Computed values

Ca2Pr3As4Br (#166)
functional: r2SCAN+rVV10
remark: 4f moments left out
net magnetization: 0.00 μ_B/atom

scandium tungstate (#198)
functional: r²SCAN
net magnetization: 0.00 μ_B/atom